Relaxed structures from a DFT study of a Ga vacancy near the interface of Si3N4 on the polar faces of Al0.25Ga0.75N

They can include metastable forms and reference structures, such as a clean host or a free molecule. Learned potentials proposed many of the starting structures, and made any amorphous part.

A periodic cell (Al20Ga54H21N146Si50, charge +2, net moment 1 μB), relaxed in r2SCAN:
291
Lattice="11.4786 0 0 -0.4415 11.4701 0 -0.3003 -0.2072 23.7841" pbc="T T T"
H 7.272 10.313 0.016
N 10.192 1.196 0.471
N 0.035 6.625 0.535
N 9.17 4.402 0.673
N 6.984 1.973 0.779
N 3.828 2.709 0.83
N 0.746 3.516 0.832
N 6.085 5.02 0.765
N 2.119 8.891 0.838
N 10.555 9.673 0.82
N 4.3 11.074 0.77
N 8.297 7.361 0.913
N 5.235 8.034 0.9
N 1.631 0.408 0.956
N 3.089 5.793 0.982
N 7.463 10.415 1.002
Ga 8.735 2.49 1.234
Al 0.393 1.673 1.346
Ga 10.129 7.85 1.326
Al 9.243 10.96 1.312
Ga 6.532 0.27 1.419
Ga 3.361 0.885 1.431
Ga 5.685 3.18 1.395
Ga 10.942 4.863 1.395
Ga 7.832 5.561 1.441
Al 4.777 6.265 1.45
Ga 1.766 7.053 1.375
Al 0.828 10.175 1.412
Ga 2.564 4.062 1.459
Ga 6.98 8.624 1.531
Ga 3.899 9.326 1.487
N 8.781 2.501 3.248
N 9.219 10.917 3.241
N 0.349 1.741 3.264
N 10.955 4.828 3.309
N 10.091 7.824 3.293
N 0.846 10.058 3.33
N 6.518 0.19 3.369
N 3.482 0.939 3.379
N 5.652 3.304 3.355
N 2.569 4.042 3.401
N 7.814 5.528 3.363
N 4.812 6.312 3.369
N 1.728 7.092 3.366
N 6.936 8.595 3.442
N 3.89 9.305 3.415
Ga 1.675 0.434 3.905
Ga 10.088 1.23 3.93
Ga 6.99 1.996 3.925
Ga 9.19 4.27 3.948
Al 3.033 5.81 3.928
Ga 10.533 9.623 3.934
Ga 3.897 2.735 3.986
Ga 0.794 3.501 3.961
Al 6.079 5.036 3.972
Ga -0.045 6.588 3.984
Ga 8.314 7.322 3.961
Al 5.208 8.064 4.012
Al 2.134 8.838 3.983
Ga 7.438 10.413 3.96
Ga 4.335 11.128 4.03
N 2.985 5.82 5.849
N 1.683 0.438 5.887
N 10.089 1.212 5.889
N 6.979 1.933 5.901
N 3.882 2.725 5.931
N 0.768 3.515 5.915
N 9.239 4.282 5.904
N 6.095 5.018 5.861
N -0.042 6.53 5.941
N 8.308 7.327 5.9
N 5.187 8.107 5.898
N 2.161 8.826 5.887
N 10.517 9.605 5.924
N 7.402 10.424 5.923
N 4.356 11.108 5.986
Al 6.532 0.191 6.527
Ga 8.748 2.482 6.508
Ga 5.657 3.232 6.527
Ga 2.558 4.026 6.524
Al 10.976 4.769 6.518
Ga 7.857 5.536 6.504
Ga 4.761 6.294 6.513
Al 1.711 7.071 6.489
Ga 10.068 7.789 6.515
Ga 6.973 8.607 6.517
Al 3.888 9.343 6.522
Ga 0.848 10.122 6.499
Ga 9.178 10.913 6.496
Ga 3.442 0.941 6.564
Ga 0.378 1.715 6.559
N 6.531 0.188 8.437
N 10.989 4.752 8.405
N 7.81 5.526 8.448
N 1.719 7.081 8.373
N 3.907 9.307 8.416
N 3.398 0.961 8.536
N 0.412 1.663 8.537
N 8.752 2.472 8.455
N 5.617 3.247 8.49
N 2.6 3.978 8.487
N 4.816 6.287 8.471
N 10.026 7.804 8.514
N 6.944 8.591 8.477
N 0.828 10.146 8.524
N 9.195 10.894 8.489
Ga 10.523 9.594 8.793
Ga 9.204 4.287 9.008
Al 6.085 4.995 9.039
Al 5.203 8.06 9.019
Ga 10.087 1.22 9.113
Ga 6.974 1.974 9.087
Al 3.884 2.723 9.099
Ga 0.834 3.488 9.141
Ga 3.009 5.788 9.085
Ga -0.032 6.555 9.067
Ga 2.15 8.819 9.127
Ga 7.411 10.383 9.084
Ga 4.301 11.11 9.063
Al 1.696 0.414 9.191
Ga 8.239 7.298 9.196
N 9.2 4.347 10.935
N 6.138 4.974 10.935
N 0.12 6.53 10.917
N 5.223 8.061 10.905
N 3.901 2.733 11.004
N 3.009 5.814 11.035
N 7.462 10.365 11.046
N 4.272 11.029 11.008
N 1.659 0.38 11.123
N 10.06 1.301 11.056
N 7.048 1.957 11.064
N 0.824 3.444 11.149
N 2.201 8.798 11.097
Ga 10.994 4.879 11.499
Ga 7.874 5.699 11.462
Ga 4.806 6.247 11.546
Ga 7.038 8.514 11.487
Ga 6.466 0.141 11.59
Al 8.78 2.611 11.564
Ga 5.672 3.206 11.62
Al 3.959 9.249 11.599
Ga 3.473 0.943 11.71
Al 0.349 1.675 11.678
Al 1.702 7.049 11.651
Ga 2.605 4.037 11.76
Ga 9.046 11.126 11.862
Ga 1.057 10.084 12.023
N 10.542 9.784 12.063
N 9.755 8.957 12.662
H 3.704 1.108 13.29
H 0.197 1.48 13.254
N 6.103 0.036 13.426
N 8.951 2.992 13.369
N 10.812 5.286 13.432
N 8.146 5.843 13.39
N 5.027 6.106 13.45
N 10.02 7.932 13.424
N 6.974 8.28 13.389
N 1.49 7.17 13.543
N 4.098 8.705 13.555
N 5.57 3.151 13.723
N 2.965 4.283 13.658
N 9.009 0.07 13.828
H 6.547 3.393 13.929
H -0.005 4.616 13.88
Si 9.178 4.615 13.887
H 4.324 9.642 13.934
N 1.665 9.843 13.894
Si 8.341 7.435 13.984
Si 5.493 7.622 14.029
Si -0.09 6.864 14.075
Si 4.576 4.66 14.218
H 0.434 2.69 14.26
Si 2.461 8.36 14.347
Si 5.599 1.369 14.445
H 9.324 11.05 14.36
Si 6.956 11.242 14.505
Si 8.827 1.787 14.575
N 0.536 3.44 14.959
Si 2.157 3.932 15.124
Si 0.931 10.629 15.146
N 7.248 1.44 15.152
N 1.529 0.837 15.376
N 10.692 10.659 15.524
N 9.201 4.377 15.557
N 3.353 2.78 15.711
N 5.714 7.678 15.738
N 8.487 7.906 15.66
N 4.657 0.496 15.765
N 10.095 1.875 15.763
N -0.372 6.854 15.811
N 6.595 10.207 15.78
N 4.72 4.857 15.944
Si 10.609 3.498 16.003
N 2.837 8.05 16.024
Si -0.107 0.831 16.129
Si 3.027 1.204 16.139
H 9.039 5.154 16.184
N 1.951 5.289 16.231
Si 7.048 8.624 16.287
Si 9.817 7.623 16.728
Si 4.548 3.374 16.848
Si 4.404 7.945 16.759
N 1.303 10.046 16.775
Si 5.273 10.893 16.782
H 6.431 2.098 16.929
Si 3.445 5.423 17.05
Si 0.498 5.788 16.986
Si -0.355 10.224 17.159
N 11.069 4.248 17.439
N 4.262 9.595 17.382
Si 2.528 9.179 17.469
N 5.695 2.385 17.581
H 6.82 6.06 17.664
N -0.145 0.342 17.85
N 2.6 1.378 17.784
N 10.298 8.941 17.779
N 9.405 6.458 17.903
N 6.858 0.143 18.026
N 3.484 4.027 18.044
N 4.079 6.716 17.952
N 7.1 8.784 17.995
H 2.022 0.647 18.172
N 0.608 6.777 18.417
H 8.739 2.162 18.522
Si 7.935 6.01 18.623
Si 7.377 10.381 18.732
Si 2.672 2.752 18.796
Si 10.066 3.905 18.895
Si 5.918 1.294 19.014
N 9.652 2.228 18.965
N 8.362 4.449 19.179
Si 10.57 6.532 19.203
N 2.122 8.856 19.191
Si 10.363 0.705 19.273
N 8.983 10.69 19.35
Si 10.109 9.312 19.492
Si 6.508 8.139 19.566
Si 4.283 6.292 19.678
N 4.983 -0.05 19.804
N 1.296 3.039 19.818
Si 1.607 7.28 19.789
N 10.941 4.999 19.912
N 3.819 2.317 19.972
N 5.426 4.916 20.014
N 2.565 5.871 20.115
N 7.505 6.871 20.08
N 4.901 7.937 20.121
N 6.409 2.496 20.225
N 9.899 7.781 20.154
N 6.645 9.767 20.164
Si 7.115 4.068 20.284
N 2.145 0.331 20.351
N -0.024 9.899 20.438
Si 1.723 10.075 20.432
Si 1.13 4.666 20.464
Si 3.777 0.753 20.645
Si 4.901 3.383 20.613
Si 4.786 9.747 20.654
Si 1.127 1.603 20.903
N 10.988 0.944 20.989
H -0.384 10.713 20.954
Si 8.697 7.379 21.313
N 0.703 7.376 21.405
H 0.163 8.241 21.367
N 3.14 9.887 21.525
Si 7.263 10.101 21.767
N 8.367 0.29 22.005
N 7.349 4.336 22.026
N 0.778 4.835 22.179
N 9.549 6.033 22.204
N 8.209 8.751 22.166
H 7.561 0.835 22.337
N 4.074 0.948 22.325
N 4.505 3.657 22.268
N 5.534 10.154 22.256
Si 9.805 1.259 22.368
N 1.667 2.298 22.392
N 10.109 3.04 22.372
H 5.468 6.147 22.398
Si -0.166 6.247 22.493
Si 8.957 4.409 22.683
Si 5.767 4.756 22.794
Si 4.051 10.832 22.804
Si 3.423 2.415 22.892
Si 0.367 3.352 22.89
H 1.889 8.668 23.6
H 10.199 9.443 23.579
H 7.941 7.307 23.685
H 4.966 7.885 23.663

A periodic cell (Al20Ga54H21N146Si50, charge +3), relaxed in r2SCAN:
291
Lattice="11.4786 0 0 -0.4415 11.4701 0 -0.3003 -0.2072 23.7841" pbc="T T T"
H 7.257 10.305 0.013
N 10.194 1.193 0.467
N 0.036 6.622 0.537
N 9.171 4.398 0.673
N 6.985 1.968 0.787
N 3.831 2.705 0.837
N 0.747 3.512 0.835
N 6.088 5.015 0.769
N 2.122 8.885 0.83
N 10.557 9.668 0.814
N 4.3 11.072 0.772
N 8.297 7.353 0.912
N 5.234 8.027 0.895
N 1.634 0.407 0.966
N 3.092 5.783 0.969
N 7.461 10.409 0.997
Ga 8.74 2.487 1.237
Al 0.388 1.676 1.349
Ga 10.129 7.844 1.326
Al 9.242 10.953 1.305
Ga 6.532 0.261 1.424
Ga 3.371 0.884 1.44
Ga 5.684 3.178 1.401
Ga 10.943 4.856 1.397
Ga 7.834 5.554 1.445
Al 4.774 6.258 1.449
Ga 1.775 7.042 1.369
Al 0.83 10.161 1.408
Ga 2.566 4.061 1.466
Ga 6.979 8.616 1.527
Ga 3.9 9.318 1.484
N 8.781 2.485 3.244
N 9.219 10.909 3.23
N 0.35 1.726 3.263
N 10.957 4.808 3.305
N 10.095 7.811 3.29
N 0.851 10.051 3.322
N 6.515 0.184 3.369
N 3.481 0.928 3.383
N 5.654 3.288 3.358
N 2.57 4.028 3.406
N 7.816 5.512 3.363
N 4.813 6.298 3.365
N 1.736 7.079 3.357
N 6.935 8.585 3.436
N 3.892 9.297 3.41
Ga 1.676 0.424 3.913
Ga 10.088 1.216 3.931
Ga 6.991 1.985 3.937
Ga 9.193 4.252 3.947
Al 3.037 5.796 3.93
Ga 10.533 9.618 3.918
Ga 7.438 10.404 3.949
Ga 3.898 2.723 3.995
Ga 0.796 3.485 3.966
Al 6.079 5.022 3.969
Ga -0.034 6.567 3.966
Ga 8.312 7.308 3.952
Al 5.206 8.051 4.005
Al 2.138 8.824 3.976
Ga 4.335 11.116 4.033
N 1.682 0.426 5.891
N 10.089 1.193 5.89
N 6.98 1.919 5.912
N 3.883 2.705 5.94
N 0.771 3.486 5.922
N 9.244 4.251 5.898
N 6.091 4.995 5.855
N 2.992 5.796 5.851
N -0.025 6.494 5.915
N 8.306 7.306 5.887
N 5.179 8.087 5.888
N 2.163 8.804 5.88
N 10.521 9.599 5.902
N 7.397 10.418 5.907
N 4.353 11.092 5.99
Ga 10.092 7.763 6.442
Al 6.529 0.177 6.534
Ga 8.752 2.457 6.525
Ga 5.658 3.216 6.54
Ga 2.558 4.005 6.531
Al 10.977 4.741 6.515
Ga 7.859 5.501 6.484
Ga 4.767 6.274 6.513
Al 1.718 7.046 6.481
Ga 6.964 8.602 6.487
Al 3.888 9.324 6.52
Ga 0.856 10.104 6.478
Ga 9.169 10.897 6.483
Ga 3.439 0.922 6.575
Ga 0.371 1.691 6.574
N 6.522 0.171 8.447
N 10.989 4.716 8.407
N 7.819 5.482 8.418
N 1.73 7.051 8.369
N 10.085 7.773 8.402
N 6.933 8.591 8.431
N 3.904 9.287 8.417
N 8.758 2.43 8.481
N 5.612 3.228 8.506
N 2.594 3.95 8.497
N 4.825 6.263 8.473
N 0.832 10.12 8.506
N 9.187 10.857 8.487
N 3.382 0.935 8.553
N 0.394 1.626 8.563
Ga 10.527 9.559 8.698
Ga 9.201 4.256 9.019
Ga -0.03 6.524 9.037
Ga 8.291 7.296 9.004
Al 5.211 8.039 9.01
Ga 6.971 1.955 9.102
Al 3.876 2.698 9.109
Al 6.102 4.979 9.052
Ga 3.02 5.761 9.085
Ga 2.147 8.794 9.111
Ga 7.401 10.36 9.088
Ga 4.293 11.089 9.069
Al 1.677 0.373 9.196
Ga 10.074 1.163 9.154
Ga 0.828 3.453 9.151
N 0.139 6.476 10.894
N 8.211 7.326 10.858
N 5.182 8.048 10.898
N 3.876 2.693 11.016
N 9.212 4.266 10.953
N 6.139 4.941 10.958
N 3.011 5.785 11.038
N 4.242 11.014 11.024
N 1.597 0.297 11.148
N 10.038 1.166 11.13
N 7.035 1.95 11.085
N 2.177 8.771 11.098
N 7.395 10.388 11.065
N 0.81 3.392 11.171
Ga 10.985 4.837 11.497
Ga 7.897 5.614 11.527
Ga 4.818 6.234 11.549
Ga 6.963 8.558 11.504
Ga 6.419 0.161 11.609
Al 8.775 2.56 11.605
Ga 5.649 3.189 11.624
Al 3.94 9.231 11.593
Ga 3.438 0.912 11.732
Al 0.321 1.619 11.716
Al 1.711 7.018 11.65
Ga 2.599 4.011 11.776
Ga 8.927 11.035 11.995
Ga 1.089 10.027 12.08
N 10.358 9.252 12.644
H 3.592 1.071 13.305
H 0.192 1.449 13.298
N 10.066 8.252 13.317
N 8.935 3.033 13.406
N 10.825 5.322 13.436
N 8.23 5.948 13.446
N 6.936 8.39 13.422
N 6.085 0.093 13.457
N 5.061 6.129 13.459
N 1.495 7.195 13.541
N 4.091 8.719 13.565
N 5.56 3.167 13.735
N 2.966 4.321 13.659
N 8.992 0.074 13.9
H 6.542 3.405 13.92
H 0.025 4.659 13.88
Si 9.194 4.666 13.934
Si 8.331 7.572 13.934
H 4.317 9.662 13.93
N 1.67 9.855 13.925
Si 5.495 7.652 14.048
Si -0.065 6.88 14.091
Si 4.574 4.688 14.222
H 0.437 2.703 14.265
Si 2.474 8.371 14.365
Si 5.597 1.418 14.49
H 9.303 11.069 14.457
Si 6.925 11.276 14.543
Si 8.815 1.831 14.621
N 0.543 3.461 14.955
Si 2.172 3.943 15.118
N 7.241 1.475 15.196
Si 0.937 10.653 15.172
N 1.529 0.857 15.398
N 10.697 10.679 15.544
N 9.221 4.399 15.593
N 8.538 8.012 15.619
N 3.366 2.788 15.712
N 4.655 0.517 15.799
N 10.102 1.895 15.786
N -0.363 6.892 15.812
N 5.732 7.694 15.758
N 6.574 10.236 15.806
Si 10.629 3.515 16.016
N 4.717 4.877 15.951
N 2.85 8.062 16.037
Si -0.102 0.851 16.151
Si 3.026 1.226 16.163
H 9.072 5.176 16.225
N 1.955 5.306 16.231
Si 7.062 8.661 16.282
Si 9.825 7.663 16.726
Si 4.42 7.956 16.778
N 1.311 10.061 16.792
Si 5.265 10.913 16.81
Si 4.542 3.393 16.853
H 6.442 2.134 16.957
Si 0.508 5.803 16.994
Si 3.447 5.441 17.056
Si -0.345 10.246 17.182
N 4.261 9.606 17.403
N -0.389 4.266 17.452
Si 2.531 9.187 17.488
N 5.686 2.401 17.596
H 6.819 6.073 17.661
N 2.592 1.398 17.801
N 10.308 8.961 17.795
N -0.138 0.361 17.87
N 9.405 6.486 17.89
N 6.858 0.161 18.043
N 4.079 6.731 17.964
N 7.12 8.799 17.994
N 3.481 4.048 18.055
H 2.027 0.662 18.2
N 0.612 6.795 18.419
H 8.737 2.18 18.549
Si 7.939 6.024 18.615
Si 7.383 10.398 18.739
Si 2.673 2.771 18.808
Si 10.073 3.919 18.903
Si 5.912 1.306 19.026
N 9.657 2.244 18.976
N 8.368 4.468 19.178
Si 10.573 6.547 19.198
N 2.122 8.865 19.204
Si 10.366 0.721 19.288
N 8.986 10.706 19.36
Si 10.109 9.33 19.503
Si 6.515 8.154 19.564
Si 4.285 6.303 19.687
N 4.984 -0.042 19.812
N 1.3 3.051 19.834
Si 1.608 7.29 19.799
N 10.945 5.019 19.914
N 3.828 2.326 19.974
N 5.431 4.93 20.02
N 2.567 5.884 20.127
N 7.514 6.886 20.076
N 4.91 7.947 20.125
N 6.413 2.515 20.223
N 9.896 7.792 20.155
N 6.648 9.777 20.165
Si 7.12 4.091 20.287
N 2.147 0.337 20.359
Si 1.725 10.083 20.446
Si 1.133 4.678 20.475
N -0.024 9.906 20.456
Si 4.902 3.397 20.62
Si 3.778 0.764 20.651
Si 4.789 9.752 20.661
Si 1.129 1.609 20.912
N 10.992 0.949 20.999
H -0.385 10.719 20.975
Si 8.698 7.384 21.323
N 0.69 7.381 21.405
H 0.161 8.253 21.378
N 3.142 9.89 21.533
Si 7.265 10.113 21.77
N 8.365 0.302 22.002
N 7.35 4.345 22.028
N 0.776 4.84 22.184
N 9.547 6.038 22.207
N 8.213 8.762 22.166
H 7.56 0.845 22.338
N 4.079 0.953 22.329
N 4.507 3.661 22.273
N 5.537 10.162 22.257
Si 9.805 1.266 22.374
N 1.67 2.299 22.401
N 10.112 3.046 22.371
H 5.471 6.152 22.406
Si -0.169 6.249 22.502
Si 8.958 4.411 22.687
Si 5.769 4.76 22.803
Si 4.054 10.836 22.81
Si 3.426 2.419 22.901
Si 0.368 3.356 22.896
H 1.896 8.66 23.592
H 10.199 9.435 23.573
H 7.94 7.29 23.684
H 4.962 7.874 23.658

A periodic cell (Al20Ga54H21N146Si50, charge +3), relaxed in r2SCAN:
291
Lattice="11.4786 0 0 -0.4415 11.4701 0 -0.3003 -0.2072 23.7841" pbc="T T T"
H 7.275 10.31 0.019
N 10.193 1.197 0.472
N 0.036 6.629 0.537
N 9.17 4.404 0.676
N 6.985 1.975 0.794
N 3.83 2.712 0.834
N 0.745 3.52 0.836
N 6.086 5.022 0.767
N 2.12 8.894 0.84
N 10.557 9.676 0.822
N 4.299 11.077 0.774
N 8.298 7.363 0.918
N 5.236 8.037 0.903
N 1.633 0.416 0.973
N 3.091 5.795 0.976
N 7.464 10.416 1.005
Ga 8.74 2.495 1.243
Ga 10.129 7.853 1.335
Al 9.243 10.96 1.32
Ga 6.534 0.266 1.429
Ga 3.372 0.891 1.444
Al 0.386 1.685 1.356
Ga 5.684 3.187 1.404
Ga 10.942 4.867 1.403
Ga 7.833 5.564 1.448
Ga 1.771 7.053 1.381
Al 0.828 10.17 1.42
Ga 2.565 4.071 1.465
Al 4.775 6.268 1.455
Ga 6.981 8.625 1.539
Ga 3.9 9.325 1.494
N 8.783 2.502 3.25
N 9.221 10.92 3.245
N 0.351 1.742 3.268
N 10.956 4.83 3.313
N 10.093 7.827 3.298
N 0.848 10.065 3.332
N 6.519 0.193 3.374
N 3.482 0.942 3.385
N 5.655 3.306 3.36
N 2.569 4.045 3.405
N 7.815 5.531 3.368
N 4.813 6.315 3.373
N 1.729 7.096 3.369
N 6.937 8.598 3.447
N 3.892 9.309 3.419
Ga 1.676 0.437 3.921
Ga 10.089 1.231 3.937
Ga 6.991 1.998 3.935
Al 3.034 5.814 3.935
Ga 10.533 9.626 3.941
Ga 3.897 2.74 3.993
Ga 0.795 3.504 3.967
Ga 9.191 4.274 3.955
Al 6.08 5.04 3.978
Ga -0.043 6.591 3.99
Ga 8.315 7.324 3.968
Al 5.209 8.067 4.018
Al 2.136 8.842 3.989
Ga 7.44 10.414 3.967
Ga 4.337 11.13 4.038
N 1.684 0.441 5.895
N 10.091 1.215 5.893
N 6.981 1.936 5.906
N 3.883 2.728 5.936
N 0.769 3.517 5.92
N 9.24 4.284 5.908
N 6.095 5.021 5.866
N 2.986 5.823 5.854
N -0.04 6.533 5.945
N 8.309 7.33 5.905
N 5.188 8.11 5.904
N 2.162 8.829 5.892
N 10.52 9.609 5.928
N 7.404 10.427 5.928
N 4.357 11.111 5.992
Al 6.534 0.194 6.533
Ga 8.75 2.484 6.514
Ga 5.659 3.235 6.534
Ga 2.559 4.03 6.529
Al 10.977 4.772 6.522
Ga 7.858 5.539 6.508
Ga 4.762 6.297 6.518
Al 1.712 7.075 6.494
Ga 10.07 7.792 6.518
Ga 6.974 8.61 6.521
Al 3.889 9.346 6.527
Ga 0.849 10.124 6.507
Ga 9.18 10.916 6.501
Ga 3.444 0.944 6.572
Ga 0.379 1.718 6.567
N 6.532 0.191 8.443
N 10.991 4.755 8.411
N 1.72 7.084 8.379
N 3.909 9.31 8.422
N 3.4 0.965 8.543
N 0.413 1.666 8.544
N 8.754 2.474 8.46
N 5.618 3.25 8.496
N 2.601 3.981 8.492
N 7.812 5.528 8.453
N 4.817 6.291 8.476
N 10.029 7.808 8.517
N 6.946 8.594 8.481
N 0.83 10.151 8.532
N 9.197 10.897 8.494
Ga 10.525 9.598 8.796
Ga 9.205 4.289 9.012
Al 6.086 4.998 9.042
Al 5.205 8.063 9.022
Ga 10.089 1.223 9.118
Ga 6.976 1.976 9.091
Al 3.885 2.727 9.104
Ga 0.835 3.491 9.144
Ga 3.011 5.791 9.088
Ga -0.032 6.559 9.069
Ga 2.152 8.823 9.13
Ga 7.414 10.386 9.086
Ga 4.303 11.113 9.066
Al 1.698 0.419 9.197
Ga 8.243 7.301 9.19
N 9.201 4.349 10.94
N 6.14 4.978 10.939
N 0.124 6.529 10.921
N 5.225 8.065 10.91
N 3.902 2.737 11.01
N 3.009 5.817 11.039
N 7.464 10.368 11.049
N 4.272 11.033 11.014
N 1.665 0.387 11.135
N 10.063 1.305 11.062
N 7.049 1.959 11.07
N 2.201 8.801 11.102
N 0.825 3.448 11.155
Ga 10.994 4.879 11.502
Ga 7.875 5.701 11.465
Ga 4.808 6.251 11.546
Ga 7.037 8.521 11.492
Ga 6.468 0.142 11.588
Al 8.781 2.613 11.566
Ga 5.675 3.211 11.619
Al 3.96 9.252 11.599
Ga 3.479 0.948 11.712
Al 0.35 1.68 11.685
Al 1.705 7.052 11.653
Ga 2.606 4.04 11.761
Ga 9.048 11.13 11.862
Ga 1.059 10.088 12.022
N 10.543 9.788 12.069
N 9.756 8.961 12.667
H 3.747 1.127 13.3
H 0.199 1.489 13.263
N 6.104 0.031 13.427
N 8.949 2.995 13.373
N 10.809 5.29 13.436
N 8.143 5.846 13.394
N 10.021 7.936 13.431
N 6.974 8.285 13.395
N 5.027 6.109 13.453
N 1.49 7.172 13.548
N 4.099 8.707 13.559
N 5.571 3.155 13.727
N 2.966 4.288 13.665
N 9.008 0.073 13.831
H 6.548 3.395 13.935
H -0.006 4.62 13.881
Si 9.175 4.618 13.889
H 4.325 9.645 13.935
N 1.666 9.847 13.898
Si 8.342 7.438 13.986
Si 5.493 7.626 14.031
Si -0.093 6.867 14.076
Si 4.579 4.662 14.219
H 0.431 2.696 14.262
Si 2.462 8.365 14.346
Si 5.591 1.369 14.43
H 9.323 11.052 14.361
Si 6.956 11.243 14.505
Si 8.824 1.789 14.575
N 0.534 3.443 14.966
N 7.242 1.441 15.148
Si 2.152 3.938 15.127
Si 0.926 10.63 15.147
N 1.525 0.838 15.381
N 10.688 10.662 15.527
N 9.199 4.382 15.561
N 3.343 2.786 15.722
N 5.714 7.678 15.742
N 8.487 7.906 15.666
N 4.655 0.503 15.768
N 10.089 1.878 15.769
N -0.37 6.856 15.816
N 6.593 10.209 15.783
N 4.722 4.859 15.948
Si 10.604 3.501 16.006
N 2.839 8.052 16.027
Si -0.113 0.834 16.129
Si 3.024 1.204 16.139
H 9.036 5.162 16.184
N 1.953 5.293 16.241
Si 7.049 8.625 16.288
Si 9.817 7.625 16.729
Si 4.55 3.377 16.846
Si 4.406 7.945 16.762
N 1.298 10.046 16.777
Si 5.274 10.898 16.779
H 6.432 2.098 16.93
Si 0.494 5.79 16.989
Si 3.449 5.427 17.054
Si -0.359 10.228 17.16
N 11.068 4.251 17.444
N 4.256 9.6 17.379
Si 2.523 9.181 17.471
N 5.689 2.377 17.58
H 6.818 6.064 17.67
N 2.598 1.375 17.787
N 10.295 8.944 17.784
N -0.145 0.345 17.854
N 9.408 6.466 17.913
N 6.854 0.143 18.027
N 3.491 4.028 18.05
N 4.079 6.719 17.957
N 7.098 8.787 17.997
H 1.983 0.661 18.154
N 0.608 6.779 18.421
H 8.745 2.163 18.511
Si 7.937 6.011 18.624
Si 7.376 10.383 18.734
Si 2.673 2.75 18.799
Si 10.066 3.906 18.897
Si 5.912 1.29 19.014
N 9.65 2.23 18.972
N 8.364 4.453 19.183
Si 10.575 6.531 19.21
N 2.123 8.857 19.193
Si 10.362 0.709 19.277
N 8.981 10.694 19.353
Si 10.105 9.32 19.489
Si 6.51 8.146 19.566
Si 4.284 6.295 19.681
N 4.984 -0.054 19.808
N 1.304 3.04 19.828
Si 1.609 7.281 19.787
N 10.944 4.999 19.915
N 3.829 2.312 19.965
N 5.43 4.919 20.012
N 2.567 5.873 20.12
N 7.514 6.881 20.083
N 4.905 7.938 20.125
N 6.408 2.501 20.216
N 9.893 7.786 20.16
N 6.646 9.77 20.168
Si 7.12 4.071 20.288
N 2.144 0.33 20.352
N -0.027 9.896 20.443
Si 1.722 10.075 20.433
Si 1.134 4.667 20.471
Si 3.776 0.751 20.647
Si 4.9 3.386 20.614
Si 4.787 9.746 20.66
Si 1.125 1.6 20.908
N 10.987 0.942 20.993
H -0.391 10.705 20.968
Si 8.696 7.38 21.33
N 0.686 7.372 21.394
H 0.162 8.247 21.369
N 3.137 9.887 21.528
Si 7.262 10.107 21.772
N 8.363 0.296 22.006
N 7.348 4.335 22.028
N 0.777 4.835 22.183
N 9.547 6.033 22.208
N 8.208 8.756 22.172
H 7.559 0.838 22.345
N 4.075 0.949 22.325
N 4.505 3.655 22.266
N 5.533 10.157 22.258
Si 9.803 1.262 22.375
N 1.665 2.293 22.398
N 10.109 3.042 22.372
H 5.466 6.147 22.396
Si -0.168 6.245 22.504
Si 8.956 4.407 22.689
Si 5.765 4.758 22.801
Si 4.051 10.833 22.812
Si 3.424 2.416 22.899
Si 0.365 3.353 22.897
H 1.894 8.67 23.603
H 10.2 9.445 23.582
H 7.939 7.306 23.691
H 4.967 7.887 23.666
